HSEsol+SOC run on hexagonal Zr3Rh2AuAl3 intermetallic in P-62m, no. 189, neutral antisite Au on the Zr sublattice, 27 atoms per supercell finished: DOS near E_F (about ±0.4 eV) = 0.358 states/eV per atom
HSE06 run on Y6SiS5 in C2/m, Bi substituting for Y (site 1 of 2), 1 in 18 finished: DOS near E_F (about ±0.4 eV) = 0.289 states/eV per atom
MGGAC run on monoclinic Sc6As3SeS2 in C2/m, no. 12, neutral antisite Sc on the As sublattice (site 2 of 2), 36 atoms per supercell finished: DOS near E_F (about ±0.4 eV) = 0.489 states/eV per atom
r²SCAN run on rhombohedral Ba2IrCu intermetallic in R3m, no. 160, Pt atom occupying a Cu lattice site, 1 out of 7 finished: DOS near E_F (about ±0.4 eV) = 0.633 states/eV per atom
LDA run on hexagonal barium iridium oxide Ba2IrO6 in P63mc, no. 186 finished: DOS near E_F (about ±0.4 eV) = 0.597 states/eV per atom
SOGGA run on hexagonal zirconium vanadium telluride Zr6VTe2 in P-62m, no. 189 finished: DOS near E_F (about ±0.4 eV) = 0.874 states/eV per atom
HSE06 run on In3NSb2 in I-4m2, Sn substituting for In (next to 4 Sb), 1 in 15 finished: DOS near E_F (about ±0.4 eV) = 0.134 states/eV per atom
LAK run on tetragonal Ag5Al3 intermetallic in P-4m2, no. 115 finished: DOS near E_F (about ±0.4 eV) = 0.247 states/eV per atom
rMS-RPBEl run on tetragonal TiVAl2 intermetallic in P4/mmm, no. 123, neutral missing Al atom, 36 atoms per supercell finished: DOS near E_F (about ±0.4 eV) = 0.770 states/eV per atom
PBEsol run on tetragonal hafnium silicide Hf3Si2 in P4/mbm, no. 127, Er atom occupying a Hf lattice site (4-fold site), 8.33% Er doping finished: DOS near E_F (about ±0.4 eV) = 0.853 states/eV per atom, near-E_F spin polarization = -21.70 %, net spin magnetization integrated over the cell = 2.678 Bohr magnetons, largest atomic spin magnetic moment = 2.661 Bohr magnetons
PBEsol run on Co5NiSe8 in I-4m2, neutral Ni-on-Se antisite (next to 4 Co), 28-atom cell finished: DOS near E_F (about ±0.4 eV) = 0.746 states/eV per atom, near-E_F spin polarization = -10.71 %, net spin magnetization integrated over the cell = 2.246 Bohr magnetons, largest atomic spin magnetic moment = 1.268 Bohr magnetons
TPSS run on V5Rh4Pd in P4/mmm, Ni substituting for Rh (site 1 of 2), 25% Ni finished: DOS near E_F (about ±0.4 eV) = 1.085 states/eV per atom
vdW-DF3-opt1 run on trigonal Pt2Al3 intermetallic in P-3m1, no. 164 finished: DOS near E_F (about ±0.4 eV) = 0.191 states/eV per atom
PBEsol run on copper aluminate spinel, S atom occupying an O lattice site, 1 out of 16 finished: DOS near E_F (about ±0.4 eV) = 0.481 states/eV per atom, near-E_F spin polarization = -38.47 %, net spin magnetization integrated over the cell = 2.004 Bohr magnetons, largest atomic spin magnetic moment = 0.544 Bohr magnetons
HSE12s run on cubic titanium cobalt germanide Ti4Co7Ge6 in Im-3m, no. 229, Sb atom occupying a Ge lattice site, 16.7% Sb doping finished: DOS near E_F (about ±0.4 eV) = 0.387 states/eV per atom
PBEsol run on hexagonal tantalum vanadium nitride Ta4VN5 in P-6m2, no. 187 finished: DOS near E_F (about ±0.4 eV) = 0.109 states/eV per atom
AM05 run on Ag2La4HgSn in Pmmm finished: DOS near E_F (about ±0.4 eV) = 0.930 states/eV per atom
HSE06 run on orthorhombic iridium tungsten oxide IrWO5 in Amm2, no. 38, neutral missing Ir atom, 28 atoms per supercell finished: DOS near E_F (about ±0.4 eV) = 0.173 states/eV per atom
PBEsol run on hexagonal zirconium manganese antimonide Zr5MnSb3 in P63/mcm, no. 193, W atom occupying a Zr lattice site (8-fold site), 1 out of 20 finished: DOS near E_F (about ±0.4 eV) = 0.773 states/eV per atom
r²SCAN run on MgTaRh2 in P4/mmm, Nb substituting for Ta, 1 in 8 finished: DOS near E_F (about ±0.4 eV) = 0.569 states/eV per atom
BEEF-vdW run on tetragonal ScCu4ZnAl2 intermetallic in P4/mmm, no. 123, Sn atom occupying an Al lattice site (8-fold site), 1 out of 8 finished: DOS near E_F (about ±0.4 eV) = 0.389 states/eV per atom
LDA run on trigonal zirconium niobium molybdenum sulfide ZrNb2MoS8 in P3m1, no. 156, neutral antisite Mo on the Nb sublattice (site 2 of 2), 36 atoms per supercell finished: DOS near E_F (about ±0.4 eV) = 0.471 states/eV per atom, largest atomic spin magnetic moment = 0.000 Bohr magnetons
r²SCAN run on trigonal molybdenum chromium ruthenium nitride Mo2CrRuN4 in P-3m1, no. 164 finished: DOS near E_F (about ±0.4 eV) = 0.666 states/eV per atom
r2SCAN+rVV10 run on tetragonal MnPd12Au3 intermetallic in P4/mmm, no. 123, neutral antisite Pd on the Au sublattice (site 1 of 2), 32 atoms per supercell finished: DOS near E_F (about ±0.4 eV) = 1.080 states/eV per atom, largest atomic spin magnetic moment = 4.268 Bohr magnetons